Relaxed structures from a DFT study of Mg on Zn's site next to Zn on Ga's site in InGaZnO4 (P2/m)

They can include metastable forms and reference structures, such as a clean host or a free molecule. Learned potentials proposed many of the starting structures, and made any amorphous part.

A periodic cell (Ga23In24MgO96Zn24, charge -1), relaxed in HSE06:
168
Lattice="-6.6269 -7.6318 8.5523 -6.6422 7.5823 -8.6074 -3.3892 -9.5682 -8.6349" pbc="T T T"
Mg -10.028 -1.998 -17.201
O -9.961 -2.055 -15.068
Ga -8.355 -2.929 -14.75
O -13.337 -5.796 -12.832
O -6.708 -5.774 -12.797
O -8.365 -2.919 -12.804
O -10 -5.766 -12.705
O -11.647 -2.915 -12.691
O -10.013 -0.076 -12.712
O -8.316 2.805 -12.668
In -11.674 -4.833 -11.705
In -8.361 -4.82 -11.691
In -10.009 -1.962 -11.668
In -6.694 -1.959 -11.68
In -8.355 0.886 -11.667
O -11.688 -6.747 -10.711
O -6.727 -3.87 -10.68
O -8.347 -1.034 -10.652
O -8.372 -6.721 -10.573
O -10.01 -3.873 -10.563
Zn -11.678 -6.746 -8.722
Zn -6.696 -3.852 -8.694
Zn -8.34 -1.005 -8.677
Ga -6.73 -9.598 -8.624
Ga -15 -6.754 -8.602
Ga -8.372 -6.739 -8.627
Zn -5.029 -6.706 -8.617
Ga -10.022 -3.883 -8.621
Ga -5.031 -0.997 -8.6
Ga -6.682 1.856 -8.598
O -13.366 -7.755 -8.489
O -6.778 -7.722 -8.447
O -8.41 -4.854 -8.42
O -10.06 -2 -8.408
O -6.719 3.737 -8.394
O -9.971 -7.663 -8.331
O -11.622 -4.805 -8.323
O -4.986 -4.733 -8.334
O -6.629 -1.914 -8.288
O -8.282 0.935 -8.286
O -14.952 -6.731 -6.578
O -13.381 -9.636 -6.493
O -6.742 -9.604 -6.463
O -8.4 -6.749 -6.465
O -10.042 -3.896 -6.46
O -11.69 -1.031 -6.452
O -9.954 -9.553 -6.36
O -11.597 -6.702 -6.366
O -5.055 -6.621 -6.411
O -3.411 -3.864 -6.43
O -13.246 -3.837 -6.354
O -5.05 -1.007 -6.427
O -6.698 1.844 -6.435
O -8.354 4.69 -6.44
O -6.625 -3.804 -6.337
O -8.266 -0.96 -6.334
O -9.92 1.887 -6.331
O -4.909 4.755 -6.32
Ga -8.34 -10.525 -6.163
Ga -9.992 -7.672 -6.165
Ga -11.643 -4.822 -6.167
Zn -11.675 -10.547 -6.103
Zn -5.026 -10.518 -6.068
Zn -13.331 -7.69 -6.11
Zn -6.679 -7.657 -6.073
Zn -3.364 -7.653 -6.124
Zn -8.329 -4.814 -6.077
Ga -5.016 -4.788 -6.139
Zn -9.986 -1.958 -6.068
Ga -6.65 -1.929 -6.139
Ga -8.301 0.924 -6.137
Zn -6.64 3.787 -6.056
Zn -3.343 -1.933 -6.039
Zn -4.99 0.929 -6.042
O -8.347 -10.53 -4.221
O -9.999 -7.676 -4.22
O -11.647 -4.829 -4.223
O -5.014 -4.791 -4.187
O -13.293 -1.966 -4.208
O -6.658 -1.939 -4.194
O -8.303 0.919 -4.198
O -9.996 -13.4 -4.081
O -11.646 -10.531 -4.116
O -13.296 -7.675 -4.116
O -6.66 -7.65 -4.08
O -8.304 -4.797 -4.087
O -9.959 -1.943 -4.085
O -3.31 -1.911 -4.053
O -11.615 0.917 -4.051
O -4.961 0.948 -4.058
In -11.669 -12.447 -3.099
In -8.348 -12.433 -3.092
In -10.001 -9.578 -3.114
In -6.681 -9.565 -3.091
In -11.654 -6.729 -3.108
In -8.329 -6.715 -3.089
In -5.008 -6.704 -3.07
In -13.302 -3.878 -3.112
In -9.979 -3.863 -3.097
In -6.659 -3.849 -3.076
In -3.346 -3.834 -3.068
In -11.63 -1.005 -3.058
In -8.307 -0.993 -3.089
In -4.989 -0.976 -3.068
In -9.954 1.868 -3.066
In -6.637 1.881 -3.07
In -1.667 -0.965 -3.019
In -3.319 1.892 -3.03
O -11.72 -14.347 -2.095
O -6.699 -11.477 -2.098
O -8.361 -8.633 -2.094
O -10.007 -5.782 -2.098
O -11.652 -2.946 -2.101
O -5.021 -2.892 -2.068
O -6.665 -0.041 -2.075
O -8.309 -14.311 -1.983
O -10.001 -11.463 -2
O -11.651 -8.629 -1.988
O -13.303 -5.782 -1.986
O -6.664 -5.753 -1.958
O -3.373 -5.732 -2.048
O -8.31 -2.9 -1.965
O -9.934 -0.049 -1.979
O -5.035 -8.614 -1.935
O -1.681 -2.887 -1.933
O -3.34 -0.021 -1.936
Ga -10.01 -11.472 -0.054
Zn -6.686 -11.464 -0.11
Zn -8.328 -8.611 -0.107
Zn -9.97 -5.769 -0.111
Zn -3.352 -5.735 -0.071
Zn -11.612 -2.916 -0.113
Zn -4.997 -2.885 -0.082
Zn -6.637 -0.028 -0.089
Ga -5.032 -8.609 -0.003
Ga -6.674 -5.759 -0.011
Ga -8.313 -2.909 -0.02
Ga -1.698 -2.875 0.011
Ga -9.954 -0.058 -0.031
O -9.948 -15.269 0.091
O -8.402 -12.424 0.124
O -10.046 -9.59 0.165
O -11.695 -6.747 0.161
O -5.065 -6.728 0.193
O -6.707 -3.88 0.18
O -11.531 -0.99 0.219
O -8.342 -1.031 0.187
O -1.741 -1.003 0.177
O -6.63 -9.531 0.302
O -8.269 -6.681 0.281
O -9.906 -3.837 0.281
O -3.295 -3.8 0.32
O -4.941 -0.952 0.316
O -6.694 -5.767 2.148
O -8.33 -2.921 2.149
O -8.253 -8.564 2.259
O -9.891 -5.723 2.253
O -4.926 -2.842 2.278
Zn -8.329 -12.429 2.5
Ga -6.644 -9.543 2.458
Ga -8.283 -6.689 2.486
Ga -9.929 -3.841 2.451
Ga -3.31 -3.81 2.474
Zn -4.995 -6.682 2.576
Zn -6.633 -3.839 2.575
O -8.285 -6.689 4.422
In -6.623 -5.733 5.637
O -6.655 -7.681 6.566
